{"formula": "the gas-phase dissociative electron attachment e⁻ + IrCp(PF3) → Ir(PF3) + Cp⁻", "xc": "ωB97M-V//ωB97X-D3(BJ)", "remark": "not checked against measurements; a ground state's spin is unsure", "0 K thermochemical limit for the reaction [eV]": 1.46}